Calculated properties

1. Mg2N3Nb (space group Cmc21, #36): r²SCAN shifted to the HSE06 gap long-wavelength refractive index 2.30, optical permittivity ε_opt 5.27, optical constant n at 589 nm 2.38, Δn (long-wavelength limit) 0.098, birefringence at a wavelength of 589 nm 0.107, Abbe value 21
2. C12H12Cl2CuN8O8 (space group C2/m, #12): r²SCAN+rVV10 net magnetization 0.02 μB/atom
3. Ba3Sb2 (tribarium diantimonide) (space group R-3c, #167): r²SCAN r2SCAN band gap without spin-orbit coupling 1.32 eV
4. Hf2Pt2Au (space group P4/mbm): r²SCAN E_f -0.98 eV atom⁻¹
5. Mg6ScY (space group P4/mmm, #123): r²SCAN dip position in the reflection spectrum 430 nm, reflectivity at the dip wavelength 54 %
6. Ce2NiB10 (space group Pbam): r²SCAN average Ce Bader charge 1.73 e, average Ni Bader charge -0.01 e, average B Bader charge -0.34 e
7. FeCoGa2 (space group P4/mmm): r²SCAN average volume per atom 12.1 Å³/atom
8. CaCsInSe3 (space group Cmcm, #63): r²SCAN+rVV10 theoretical bandgap 1.87 eV
9. AgLiTe3U (space group Cmcm, #63): r²SCAN+rVV10 average volume per atom 29.3 Å³/atom
10. LaRuZn2 (space group C2/c): r²SCAN EFG V_zz (La) 24.4 ×10²¹ V/m², La-site field-gradient asymmetry parameter 0.44, absolute value of the nuclear quadrupole coupling constant of lanthanum 122 MHz, highest NQR transition frequency for La 25.6 MHz, EFG V_zz (Ru) 18.5 ×10²¹ V/m², Ru-site field-gradient asymmetry parameter 0.36
11. F5Fe6O7 (space group Pm, #6): r²SCAN+U average Fe Bader charge 1.99 e, average O Bader charge -1.15 e, average F Bader charge -0.78 e
12. Bi2Rh2Sc7 (space group Imm2, #44): r²SCAN net magnetization 0.00 μB/atom
13. Ca2Sn9Sr (space group P4/mmm, #123): r²SCAN (ρλ)_max (worst transport axis) 23.3 ×10⁻¹⁶ Ω m²
14. TiCu9 (space group C2/m): r²SCAN width of the hyperbolic region 0.00 eV, mean ε2 over 800–2500 nm (interband only, no Drude term) 46
15. O4RbScSi (space group P21/m, #11): r²SCAN number of 2p electrons per oxygen atom in filled states 5.1, centre of gravity of the occupied O 2p states with respect to the top of the valence band -2.13 eV
16. SrY2Si6 (space group P6/mmm): r²SCAN E_f -0.46 eV atom⁻¹
17. CaH2P2O7 (calcium dihydrogen diphosphate) (space group C2/c, #15): r²SCAN absolute value of the nuclear quadrupole coupling constant of hydrogen 0.161 MHz, highest NQR transition frequency for H 0.126 MHz, EFG V_zz (P) -5.93 ×10²¹ V/m², P-site field-gradient asymmetry parameter 0.77
18. Na4Ni5O10 (space group P-1, #2): r²SCAN+U splitting between the top valence band and the next same-spin band 0.03 eV
19. BiO6PdSr2 (space group P21/c, #14): r²SCAN elastic modulus c44 62.9 GPa, elastic modulus c55 53.0 GPa, elastic modulus c66 73.8 GPa, elastic modulus c15 -2.0 GPa, elastic modulus c25 -0.8 GPa, elastic modulus c35 2.2 GPa
20. BCa2Pd6 (space group P4/mmm, #123): r²SCAN absorption cross section per particle volume (C_abs/V) for a small sphere immersed in water, 400 to 700 nm 17 μm²/μm³, absorption cross section per particle volume (C_abs/V) for a small sphere immersed in water, 700 to 1350 nm 4.2 μm²/μm³
21. Ti2Fe3Zn (space group P63/mmc): r²SCAN Ti-3d N(E_F) per eV per Ti atom 0.74, Fe-3d N(E_F) per eV per Fe atom 0.61, Zn-3d N(E_F) per eV per Zn atom 0.031
22. SrAg3Ga (space group I4mm): r²SCAN real part of the dielectric constant at a wavelength of 633 nm -13, imaginary part of the dielectric function at 633 nm 12
23. AgBHf (space group P-3m1, #164): r²SCAN average volume per atom 14.7 Å³/atom
24. Al6FeRu5 (space group Immm, #71): r²SCAN average Bader volume per Fe atom 13.9 Å³, average Bader volume per Ru atom 22.8 Å³, average Bader volume per Al atom 5.3 Å³
25. Al4Co4Y3 (space group I-43m, #217): r²SCAN incompressibility 82 GPa
26. Cl6VZr (space group P-31c, #163): r²SCAN+SOC orbital moment of Zr for c-axis magnetisation -0.001 μ_B, orbital moment of V for c-axis magnetisation -0.024 μ_B, μ_orb of Zr (spins ∥ [1 −1 0]) -0.003 μ_B, μ_orb of V (spins ∥ [1 −1 0]) -0.023 μ_B
27. L21 MnRh2Sb: r²SCAN plasma frequency 5.50 eV, rms electron group velocity at E_F 5.63 ×10⁵ m/s, bulk resistivity × electron mean free path 11.1 ×10⁻¹⁶ Ω m², transport spin polarization P_t 77 %
28. Ag2Se (silver(I) selenide) (space group Pnma, #62): r²SCAN K/μ 4.10, longitudinal sound velocity 3.22 km s⁻¹, v_t 1.38 km s⁻¹, mean sound velocity v_m 1.56 km s⁻¹, T_D 170 K, minimum lattice thermal conductivity κ_min 0.45 W m⁻¹ K⁻¹; vs experimental value: Ag2Se (P212121): Debye temperature 141 K (298 K)
29. AgF6Rh (space group P21/c, #14): r²SCAN conduction-band effective mass 4.40 m_0
30. SrSiH6 (space group R-3m): r²SCAN electron effective mass in the ab plane 0.29 m_0, conduction-band effective mass along c 0.61 m_0
31. Ag(XeF2)2(PF6) (space group I4/mcm): r²SCAN+rVV10 average Bader volume per Ag atom 17.9 Å³, average Bader volume per P atom 2.2 Å³, average Bader volume per Xe atom 29.7 Å³, average Bader volume per F atom 13.4 Å³
32. Ba2Pt4In3Sn (space group P-4m2): r²SCAN width of the hyperbolic region 0.00 eV, mean ε2 over 800–2500 nm (interband only, no Drude term) 37